Computed values

DFT (LDA) gives layered hexagonal AlN alloyed with B and Y (12.5% and 12.5% of the cation sublattice, respectively), flat layers imposed (cell and ions relaxed to zero stress, single Al36B6Y6N48 SQS cell) (remark: not checked against measurements) an a-axis lattice constant of 3.374 Å and a lattice constant c of 4.144 Å.
PBEsol + Boltzmann transport with electron-phonon scattering gives rhombohedral zirconium(I) chloride (ZrCl) in R-3m (remark: the same calculation in r2SCAN missed its lab check; without dispersion, so weakly bound layers or chains may lie too far apart; the lattice has imaginary phonons at 295 K in one or more functionals) a phonon-limited electrical resistivity along a at 295 K of 151 uOhm cm, a phonon-limited electrical resistivity along c at 295 K of 80300 uOhm cm, an electron-phonon resistivity ρe-ph at 295 K (inverse of the orientationally averaged conductivity) of 226 uOhm cm and a phonon-limited electron mean free path at 295 K, calculated as ρλ divided by the phonon-limited resistivity of 2.26 nm.
r2SCAN+rVV10 gives Al-doped ferroelectric HfO2 (Pca21, 6.25% cation substitution, 1.56% of O sites vacant for charge compensation) with dopants filling adjacent (001) cation planes one after another (mechanically free Hf30Al2O63 cell, single-domain switching by way of Pbcm, oxygen traversing the cation layers) a volume per cation site at the transition state of 32.11 Å³ and a calculated band gap (at the transition state) of 4.48 eV.
RPBE//r2SCAN+rVV10 predicts that the reaction Al* + 3 HCl(g) + NH3(g) → Al vacancy holding 3 H + AlCl3(NH3)(g) at a top Al atom (originally bonded to 3 O) on adsorbate-free α-Al2O3(0001) (1.37 nm² surface cell) (remark: not checked against measurements) has an energy of the overall reaction per atom removed of -2.59 eV.